Simulation summary

Crystal & Case & Functional & Remark & Result \\
\hline
N DB with three Ga back bonds near the HfO$_{2}$/(0001) GaN interface & 1.2 Å into the GaN from interface 2, the N face, (000-1), of GaN against HfO2, total charge 0, reaction: N• + H2 → N-H + H & RPBE & one path at one site in one model; the released atom ends up bonded, not free; not checked against measurements & formation energy of the initial state from the neutral dangling bond and gas-phase H$_{2}$ 1.36 eV; TS energy referenced to the separated reactants, neutral dangling bond and gas-phase H$_{2}$ 1.58 eV \\
SiO2 on Si(001) & Si dangling bond (backed by three Si, a centre of the Pb family) near the interface, 0.9 Å into the Si from interface 1, total charge 0, reaction: Si• + H2 → Si-H + H & LC-ωPBE & one path at one site in one model; the released atom ends up bonded, not free; the same calculation in HSE06 missed its lab check & formation energy of the initial state from the neutral dangling bond and gas-phase H$_{2}$ 0.18 eV; TS energy referenced to the separated reactants, neutral dangling bond and gas-phase H$_{2}$ 1.00 eV \\
C dangling bond back-bonded to three Si atoms near the interface of SiO$_{2}$ on the polar faces of 4H-SiC (model 3) & 0.8 Å into the 4H-SiC from interface 2, the C face, (000-1), of 4H-SiC against SiO2, total charge 0, reaction: C• + H2 → C-H + H & HISS & one path at one site in one model; the same calculation in HSE06 missed its lab check & formation energy of the initial state from the neutral dangling bond and gas-phase H$_{2}$ 0.20 eV; TS energy referenced to the separated reactants, neutral dangling bond and gas-phase H$_{2}$ 0.50 eV; ΔE$_{FS}$ vs. DB⁰ + H$_{2}$(g) 0.13 eV; ΔE$_{rxn}$ (separated reactants → separated products) 0.00 eV \\